Calculated properties

At the r2SCAN+U level, LiMgVO4 in Imma shows a net spin moment of 0.00 μ_B/atom.

According to DFT (r2SCAN), Cd2GaF7 in Pnma has a net spin moment of 0.00 μ_B/atom.

According to r2SCANh, hexagonal Sr3Ta6Si4O26 in P-62m has a net spin moment of 0.00 μ_B/atom.

According to HSE06+D3, orthorhombic BaAg2Se2 in Pnma has a net spin moment of 0.00 μ_B/atom.